Computed values

Zr2Fe2RhIrAl2 (space group P-4m2), 57Fe Mössbauer spectrum | r²SCAN | average isomer shift relative to α-Fe: 0.31 mm/s
Fe3NiRh6 (space group P21/m), 57Fe Mössbauer spectrum | r²SCAN | average isomer shift relative to α-Fe: 0.06 mm/s
C$_{11}$H$_{11}$Fe$_2$NO$_7$S$_2$ (space group P$\bar{1}$, no. 2), recoil-free γ-ray resonance absorption by iron-57 | r²SCAN+rVV10 | average isomer shift relative to α-Fe: -0.21 mm/s
Gd3Fe5O12 (space group Ia-3d), 57Fe Mössbauer spectrum | r²SCAN | average isomer shift relative to α-Fe: 0.36 mm/s
Fe$_6$Si$_5$Ti (space group Immm, no. 71), recoil-free γ-ray resonance absorption by iron-57 | r²SCAN | average isomer shift relative to α-Fe: 0.16 mm/s
Fe$_5$O$_{12}$Yb$_3$ garnet, recoil-free γ-ray resonance absorption by iron-57 | r²SCAN | average isomer shift relative to α-Fe: 0.33 mm/s
Fe$_3$Li$_4$Mn$_3$O$_{16}$Te$_2$ (space group Cm, no. 8), recoil-free γ-ray resonance absorption by iron-57 | r²SCAN | average isomer shift relative to α-Fe: 0.65 mm/s
FeSi$_2$ (space group Cmce, no. 64), recoil-free γ-ray resonance absorption by iron-57 | r²SCAN | average isomer shift relative to α-Fe: 0.01 mm/s
AlFe$_6$Hf$_5$ (space group Immm, no. 71), recoil-free γ-ray resonance absorption by iron-57 | r²SCAN | average isomer shift relative to α-Fe: -0.08 mm/s
Fe$_3$Ge$_2$V$_2$ (space group R3m, no. 160), recoil-free γ-ray resonance absorption by iron-57 | r²SCAN | average isomer shift relative to α-Fe: 0.04 mm/s
Ac2Fe3CoSi4 (space group P-4m2), 57Fe Mössbauer spectrum | r²SCAN | average isomer shift relative to α-Fe: 0.18 mm/s
Ti6Fe5 (space group Immm), 57Fe Mössbauer spectrum | r²SCAN | average isomer shift relative to α-Fe: -0.37 mm/s